Simulation summary

formula	symmetry	case	theory	remark	result	experimental value
InAl₂Sb₃(11-20)	P3m1, No. 156	4.4 Å thin film	PW91	-	ionisation energy 4.89 eV	-
ZrSn₂S₆	C2/m, No. 12	nanosheet, layer number N = 1	GLLB-SC	-	hole eff. mass (directional harmonic avg.) 0.455 mₑ	-
Mg₃Zn₃Te₂Se₄	Cm, No. 8	-	PET-OMat-S+D3(BJ) (machine-learned potential)	-	average volume per atom 26.2 Å³/atom	-
MgCdZn₃Se₅	Imm2, No. 44	-	LDA	-	computed band gap 0.96 eV	-
W₂MoN₃(010)	Cm, No. 8	5.7 Å thin film	r2SCAN+D3(BJ)-ATM	doubtful: it includes the strain energy of another functional's geometry	E_surf 2.19 J/m^2	-
ordered Sb₂S₁.₅Te₁.₅(010)	C2/m, No. 12	8.2 Å thin film	PBE	-	E_surf 0.12 J/m^2	-
BiSbSe2Te	R3m	sheet, 2 layers	PBE0@PBE	-	computed band gap 1.46 eV	bulk BiSbSe2Te (phase not stated): band gap 0.3 eV (single crystal, approximate, bulk gap of topological insulator)
CdHgZn₃S₅	R3m, No. 160	Ga_Zn (site 1 of 3), dopant: Ga, 16.7%	r2SCAN	-	a-axis lattice constant 3.980 angstrom; c-axis length 48.85 angstrom; average nearest-neighbor distance at the 4-coordinate dopant site 2.394 angstrom; relative change in volume per atom 2.026 %	-
MgGa₂P₂	P6₃/mmc, No. 194	Y_Mg, dopant: Y, 12.5%	PBE	-	average DOS within approximately ±0.4 eV of the Fermi level 0.097 states/eV per atom	-
ScIrAs	P-62m, No. 189	S_As (next to 6 Ir and 3 Sc), dopant: S, 16.7%	PBEsol	-	average DOS within approximately ±0.4 eV of the Fermi level 0.425 states/eV per atom	-
Pb₃STe₂	I4/mmm, No. 139	-	r2SCANh	-	computed band gap 0.69 eV	-
ordered Ge₀.₁Si₀.₉	R3m, No. 160	neutral V_Si (site 8 of 9), calculated in a cell of 40 atoms	PBEsol	-	mean outward displacement of first-shell atoms from the defect site -0.346 angstrom; maximum change in position of a host atom 0.752 angstrom	-
CuCr₄AlTe₈	I-4m2, No. 119	Sb_Te (next to 1 Al and 3 Cr), 1/16 substitution	r2SCAN	doubtful: the moment doesn't fit the electron count, so bands are partly filled on this k-mesh	net spin magnetisation per cell 23.55 Bohr magnetons; maximum site-projected spin moment 3.141 Bohr magnetons	-
ordered InSe₀.₅S₀.₅	P3m1, No. 156	-	PBE+D3(BJ)	-	average volume per atom 27.4 Å³/atom	-
1T-PtSSe	-	nanosheet, 3-layer slab	LDA	-	cleavage energy Ecl 0.47 J/m^2	-
BaSrZrRuO₆	Pmmm, No. 47	-	WC	doubtful: it includes the strain energy of another functional's geometry	mixing energy relative to Sr₂ZrRuO₆ and Ba₂ZrRuO₆ in the P4/mmm structure 1.520 meV atom⁻¹	-
HfZrTi₂O₈	Pm, No. 6	neutral V_O (site 1 of 8), calculated in a cell of 24 atoms	PBEsol	-	computed maximum gap around the Fermi energy 2.585 eV; computed highest occupied to lowest unoccupied eigenvalue gap 0.184 eV	-
theta-Al2Cu	I4/mcm	neutral Al vacancy, 24-atom cell	PBEsol	-	average DOS within approximately ±0.4 eV of the Fermi level 0.379 states/eV per atom	-
ordered Hf₀.₅Zr₀.₅S₂	C2/m, No. 12	nanosheet, layer number N = 1	PBE0@PBE	-	computed band gap 2.71 eV	-
NiBi2	C2/m	(001) surface, 10.9 Å film	LDA	-	vacuum work function 4.18 eV	-
Mo2STe3	P3m1	-	rev-vdW-DF2	-	a-axis lattice constant 3.438 angstrom; c-axis length 13.61 angstrom	-
MgLa₂TiO₆(11-20)	R-3, No. 148	5.6 Å thin film	PET-OMat-S (machine-learned potential)	-	E_surf 0.83 J/m^2	-
MnCoNi₂	Pmmm, No. 47	-	PET-OMat-S (machine-learned potential)	-	average volume per atom 11.4 Å³/atom	-
orthorhombic barium metagermanate	-	-	PBE0@PBE	doubtful: the k-mesh, or the interpolation on it, may be too coarse	computed band gap 6.23 eV	-
AlGaSeS	-	nanosheet	PET-OMat-S (machine-learned potential)	-	average in-plane Young's modulus of the sheet 67.09 N/m	-
metallic rhodium (Rh)	Fm-3m, No. 225	(311) surface plane, 12.5 Å thin film	PBEsol	-	E_surf 2.83 J/m^2	-
KF	Fm-3m	-	PBEsol	doubtful: it includes the strain energy of another functional's geometry	heat of formation -2.75 eV/atom	formation enthalpy -134.46 kcal/mol, or -2.9154 eV/atom (rock-salt)
Fe2P-type Pt2Ge	P-62m	-	rSCAN	doubtful: it includes the strain energy of another functional's geometry	heat of formation -0.36 eV/atom	-
BeZn₂SSe₂(11-20)	P3m1, No. 156	3.8 Å thin film	PBEsol	-	ionisation energy 6.16 eV	-
TiMoC(11-20)	P3m1, No. 156	7.5 Å thin film	LDA	doubtful: it includes the strain energy of another functional's geometry	E_surf 3.49 J/m^2	-
NaCl-type magnesium selenide	-	neutral V_Mg, 54-atom cell, Se-rich growth conditions	r2SCAN	-	formation energy 1.89 eV	-
alpha-germanium(IV) nitride	-	-	HSE06@PBE	-	computed maximum gap around the Fermi energy 3.716 eV; computed highest occupied to lowest unoccupied eigenvalue gap 3.716 eV	-